orthorhombic I2OSr2 in Ibam, no. 72
functional: GGA-PBEsol
min. optical phonon freq. at Γ (imag. as negative): 47.45 cm⁻¹
mean clamped-ion dielectric constant: 4.115
n_avg (long-wavelength limit, mean over directions): 2.029

hexagonal CdO in P6_3mc, no. 186
functional: DFT-LDA
min. optical phonon freq. at Γ (imag. as negative): 35.67 cm⁻¹